Relaxed structures from a DFT study of these cases:
- a (001) superlattice of rock-salt MgO and BeO; 2 and 2 cation planes in turn, stress-free
- wurtzite BeO; stress-free

They can include metastable forms, forms that only their symmetry keeps from distorting, and reference structures, such as a clean host or a free molecule. Many lattices were held, and may come from another functional. Learned potentials proposed many of the starting structures, and made any amorphous part.

A crystal, started in the rock salt structure (BeMgO2), loosely relaxed in PBEsol with the lattice free:
{"group": "P4/nmm", "origin": 2, "cell": {"a": 2.869, "c": 7.612}, "sites": [["Be", "2c", 0.25, 0.25, 0.8918], ["Mg", "2c", 0.25, 0.25, 0.3606], ["O", "2c", 0.25, 0.25, 0.1046], ["O", "2c", 0.25, 0.25, 0.6442]]}
